We ran r2SCAN meta-GGA on a (001)-oriented Sc₃Cu₄Si₄ surface (space group #71) (terminated by half a plane of Sc, with 2 Cu beneath and, on the other side, terminated by half a plane of Sc, with ScSi₂ beneath) and found that its averaged surface energy E_surf is 1.75 J/m² and its half the trace of the mean surface stress tensor (tensile positive) is 1.1 N/m.
We ran r²SCAN+rVV10 on a (110)-oriented Hg₃TeS₂ surface (space group #9) (Hg-terminated, with S and Hg beneath and, on the other side, Te-terminated, with Hg and Te beneath) and found that its averaged surface energy E_surf is 0.39 J/m² and its half the trace of the mean surface stress tensor (tensile positive) is 0.2 N/m.
When the (001) surface of Cu3AsSeS3 (space group Cm) (ending in SeS over 2 Cu and, on the other side, ending in CuAs over 2 S) is calculated with r2SCAN meta-GGA, the averaged surface energy E_surf is 0.57 J/m² and the half the trace of the mean surface stress tensor (tensile positive) is 1.1 N/m.
We ran r2SCAN meta-GGA on the (01-15) surface of ZrNb3(PO4)6 (space group R3) (ending in PO over 2 O and, on the other side, ending in O over O and NbO) and found that its averaged surface energy E_surf is 0.99 J/m² and its half the trace of the mean surface stress tensor (tensile positive) is 1.4 N/m.
When a (111)-oriented Nb₂Co₇ surface (space group #69) (Co-terminated, with Nb beneath and, on the other side, terminated by 4 Co, with Co beneath) is calculated with r2SCAN meta-GGA, the averaged surface energy E_surf is 2.62 J/m² and the half the trace of the mean surface stress tensor (tensile positive) is 2.1 N/m.
We ran r²SCAN+rVV10 on the (102) surface of YAsTe (space group Pnma) (ending in half a plane of As over As and, on the other side, ending in half a plane of As over Te) and found that its averaged surface energy E_surf is 0.93 J/m² and its half the trace of the mean surface stress tensor (tensile positive) is 0.9 N/m.
When a (102)-oriented Ag₃Hg₂In₃Te₈ surface (space group #81) (AgHgIn₂Te₄-terminated, with Ag₂HgInTe₄ beneath and, on the other side, Ag₂HgInTe₄-terminated, with AgHgIn₂Te₄ beneath) is calculated with r²SCAN+rVV10, the averaged surface energy E_surf is 0.40 J/m² and the half the trace of the mean surface stress tensor (tensile positive) is 0.4 N/m.
When the (0001) surface of YRh3B2 (space group P6/mmm) (ending in 3 Rh over YB2 and, on the other side, ending in YB2 over 3 Rh) is calculated with r2SCAN meta-GGA, the averaged surface energy E_surf is 2.18 J/m² and the half the trace of the mean surface stress tensor (tensile positive) is 1.9 N/m.
When a (001)-oriented Y₃Co₂Ge₄ surface (space group #12) (Ge-terminated, with Y beneath and, on the other side, Y-terminated, with Co beneath) is calculated with r2SCAN meta-GGA, the averaged surface energy E_surf is 1.19 J/m² and the half the trace of the mean surface stress tensor (tensile positive) is 1.8 N/m.
When the (100) surface of spinel Sn3N4 (space group Fd-3m) (ending in half a plane of Sn over 2 N) is calculated with r2SCAN meta-GGA, the averaged surface energy E_surf is 1.78 J/m² and the half the trace of the mean surface stress tensor (tensile positive) is 0.6 N/m.
We ran r2SCAN meta-GGA on a (010)-oriented Gd₃Sn₇ surface (space group #65) (Gd-terminated, with Sn beneath and, on the other side, terminated by 2 Sn, with GdSn beneath) and found that its averaged surface energy E_surf is 0.73 J/m² and its half the trace of the mean surface stress tensor (tensile positive) is 0.1 N/m.
When a (001)-oriented PbTe₃ surface (space group #123) (PbTe-terminated, with 2 Te beneath and, on the other side, terminated by 2 Te, with PbTe beneath) is calculated with r²SCAN+rVV10, the averaged surface energy E_surf is 0.36 J/m² and the half the trace of the mean surface stress tensor (tensile positive) is 1.1 N/m.
When a (100)-oriented Zr₄CuP surface (space group #124) (Cu-terminated, with Zr beneath and, on the other side, Zr-terminated, with Zr and P beneath) is calculated with r2SCAN meta-GGA, the averaged surface energy E_surf is 1.97 J/m² and the half the trace of the mean surface stress tensor (tensile positive) is 1.9 N/m.
We ran r2SCAN meta-GGA on a (0001)-oriented LaMg₄Cu surface (space group #189) (terminated by 3 Mg, with LaMgCu beneath and, on the other side, LaMgCu-terminated, with 3 Mg beneath) and found that its averaged surface energy E_surf is 0.93 J/m² and its half the trace of the mean surface stress tensor (tensile positive) is 0.4 N/m.
When a (112̄0)-oriented Ni₄Al₃Ge surface (space group #146) (terminated by half a plane of Al, with Al and NiGe beneath and, on the other side, terminated by half a plane of Al, with NiAl beneath) is calculated with r2SCAN meta-GGA, the averaged surface energy E_surf is 2.00 J/m² and the half the trace of the mean surface stress tensor (tensile positive) is 2.6 N/m.
When a (110)-oriented CuAlTeS surface (space group #9) (Cu-terminated, with Te and Cu beneath and, on the other side, Te-terminated, with Al beneath) is calculated with r2SCAN meta-GGA, the averaged surface energy E_surf is 0.43 J/m², the unoccupied surface-state depth (Ec − Ess) is 0.27 eV and the half the trace of the mean surface stress tensor (tensile positive) is 0.7 N/m.
When the (10-11) surface of NiNb4S8 (space group P63/mmc) (ending in half a plane of S over Ni, 2 S, 2 S and 4 Nb and, on the other side, ending in half a plane of S over 2 S and 4 Nb) is calculated with r2SCAN meta-GGA, the averaged surface energy E_surf is 0.98 J/m² and the half the trace of the mean surface stress tensor (tensile positive) is 1.1 N/m.
We ran r2SCAN meta-GGA on a (101)-oriented Sr₂Rh₄GaSb₃ surface (space group #115) (terminated by 2 Sr, with RhSb beneath and, on the other side, RhGa-terminated, with RhSb beneath) and found that its averaged surface energy E_surf is 1.01 J/m² and its half the trace of the mean surface stress tensor (tensile positive) is 0.9 N/m.
We ran r2SCAN meta-GGA on a (212̄)-oriented Nb₃S₅ surface (space group #1) (terminated by 2 Nb (out of 5 Nb), with 5 S beneath and, on the other side, terminated by 3 Nb (out of 5 Nb), with NbS₅ beneath) and found that its averaged surface energy E_surf is 1.33 J/m² and its half the trace of the mean surface stress tensor (tensile positive) is 0.9 N/m.
When a (311̄)-oriented Ca₂CrVO₇ surface (space group #8) (terminated by half a plane of O, with O, O, half a plane of O and CaCr beneath and, on the other side, terminated by half a plane of O, with O, half a plane of O and Ca beneath) is calculated with r²SCAN+U, the averaged surface energy E_surf is 0.58 J/m², the energy of occupied surface states above the valence band maximum is 0.38 eV and the half the trace of the mean surface stress tensor (tensile positive) is 0.5 N/m.
We ran r2SCAN meta-GGA on a (110)-oriented Y₁₂Ni₆Sn surface (space group #204) (Sn-terminated, with YNi beneath and, on the other side, YNi-terminated, with 2 Y beneath) and found that its averaged surface energy E_surf is 1.16 J/m² and its half the trace of the mean surface stress tensor (tensile positive) is 0.4 N/m.
When the (111) surface of TbCu4In (space group F-43m) (ending in 3 Cu over In and, on the other side, ending in Tb over Cu) is calculated with r2SCAN meta-GGA, the averaged surface energy E_surf is 1.60 J/m² and the half the trace of the mean surface stress tensor (tensile positive) is 1.2 N/m.
We ran r2SCAN meta-GGA on a (101̄1)-oriented V₄Al₂₃ surface (space group #194) (V-terminated, with Al beneath and, on the other side, Al-terminated, with Al and 6 Al beneath) and found that its averaged surface energy E_surf is 1.46 J/m² and its half the trace of the mean surface stress tensor (tensile positive) is 2.1 N/m.
We ran r2SCAN meta-GGA on a (100)-oriented Fe₃Ir surface (space group #225) (terminated by 2 Fe, with FeIr beneath and, on the other side, FeIr-terminated, with 2 Fe beneath) and found that its averaged surface energy E_surf is 2.81 J/m² and its half the trace of the mean surface stress tensor (tensile positive) is 2.6 N/m.